{"formula": "Ba3CaMg4Bi8", "sg": "I4mm", "xc": "r²SCAN", "formation energy referenced to the P4/nmm phases of BaMgBi2 and CaMgBi2 [meV per atom]": 6.140}
{"formula": "BaCaMg2Bi4", "sg": "Imma", "xc": "r²SCAN", "formation energy referenced to the P4/nmm phases of BaMgBi2 and CaMgBi2 [meV per atom]": 14.12}